Computed values

compound, theory, remark, D(E) averaged from about 0.4 eV below to about 0.4 eV above E_F [states/eV per atom]
B2 AlPt, v2-sregTM, doubtful, 0.346